Computed values

HSE06+rVV10 on r²SCAN+rVV10 geometries gives isolated potassium atom on a free-standing hexagonal BN monolayer with a quadruple vacancy, formed by removing one N atom and the three atoms bonded to it (remark: not checked against measurements; leaving the opening costs more) an activation energy for penetration of the sheet from the site where it lands of 0.43 eV.
HSE06+rVV10 on r²SCAN+rVV10 geometries gives one Mg atom on free-standing graphene with a 21.8° tilt boundary of pentagons and heptagons (remark: not checked against measurements; assumes that the spin changes freely) an activation energy for penetration of the sheet from the site where it lands of 6.59 eV.
RPBE on r²SCAN+rVV10 geometries gives one Ti atom on a perfect hexagonal SiO₂ bilayer sheet without a substrate (remark: not checked against measurements) an activation energy for penetration of the sheet from the site where it lands of 0.91 eV.
RPBE on r²SCAN+rVV10 geometries predicts that isolated K atom on substrate-free 1T-TiS₂ single layer with a cross-layer S vacancy pair on nearest-neighbour top and bottom sites (remark: not checked against measurements; the empty opening is metastable) has an activation energy for penetration of the sheet from the site where it lands of 2.45 eV.
RPBE on r²SCAN+rVV10 geometries gives one Sc atom on free-standing pristine monolayer 1T-PtSe2 (remark: not checked against measurements; may not be converged; a trap on the path costs more to leave) an activation energy for penetration of the sheet from the site where it lands of 0.24 eV.
RPBE on r²SCAN+rVV10 geometries predicts that Sr on pristine free-standing 1L h-BN (single atom) (remark: not checked against measurements) has an activation energy for penetration of the sheet from the site where it lands of 8.75 eV.
RPBE on rev-vdW-DF2 geometries gives Y single atom on pristine 1H-phase TaS₂ monolayer, free-standing (remark: not checked against measurements) an activation energy for penetration of the sheet from the site where it lands of 3.95 eV.
rev-vdW-DF2 on r²SCAN+rVV10 geometries predicts that one Mn adatom on unsupported graphene with a four-atom hole (a C and its three first neighbours) whose 6 dangling bonds are each passivated by one H (remark: not checked against measurements; assumes that the spin changes freely) has an activation energy for penetration of the sheet from the site where it lands of 0.48 eV.
r²SCAN+rVV10 gives one Ti atom on free-standing monolayer InSe with one Se vacancy in the upper face (remark: not checked against measurements; from below, a trap on the path costs more to leave; leaving the opening costs more) an activation energy for passing through the sheet from above, starting from the landing site of 0.64 eV and a through-layer migration barrier for an atom landing on the lower face, relative to its landing site of 0.38 eV.
RPBE on r²SCAN+rVV10 geometries gives one W atom adsorbed on 2% biaxially tensile-strained free-standing pristine monolayer 1H-MoS₂ (remark: not checked against measurements) an activation energy for penetration of the sheet from the site where it lands of 1.93 eV.
HSE06+rVV10 on r²SCAN+rVV10 geometries predicts that isolated Pt atom on substrate-free 1T-SnS₂ single layer with a cross-layer S vacancy pair on nearest-neighbour top and bottom sites (remark: not checked against measurements) has an activation energy for penetration of the sheet from the site where it lands of 2.12 eV.
RPBE on r²SCAN+rVV10 geometries predicts that single Mn adatom on a free-standing pristine 1T-TiS₂ monolayer (remark: not checked against measurements) has an activation energy for penetration of the sheet from the site where it lands of 2.02 eV.
r²SCAN+rVV10 gives one Ti atom on free-standing monolayer 1H-MoS2 with Re in place of one Mo (remark: not checked against measurements) an activation energy for penetration of the sheet from the site where it lands of 1.57 eV.
RPBE on r²SCAN+rVV10 geometries gives an Fe adatom on substrate-free graphene with a 5/7-ring tilt grain boundary of misorientation 21.8° (remark: not checked against measurements) an activation energy for penetration of the sheet from the site where it lands of 3.73 eV.
r²SCAN+rVV10 gives an Ir adatom on suspended graphene with a double vacancy in which 4 of the edge carbons are substituted by O (remark: not checked against measurements; a trap on the path costs more to leave) an activation energy for penetration of the sheet from the site where it lands of 0.87 eV.
rev-vdW-DF2 on r²SCAN+rVV10 geometries predicts that single Cs adatom on a free-standing pristine 1T-ZrS₂ monolayer (remark: not checked against measurements; may not be converged) has an activation energy for penetration of the sheet from the site where it lands of 7.24 eV.